DFT results

tetragonal Ba<sub>2</sub>Au in I4/mcm by HSE06 => computed band gap 0.0 eV